Ba2ZnB6O12 in P-1 was studied in DFT-r2SCAN, where its volumetric mass density equals 3.82 g/cc, its E_compound − E_competing phases equals 9 meV atom⁻¹ and its cohesive energy E_c equals 6.37 eV atom⁻¹.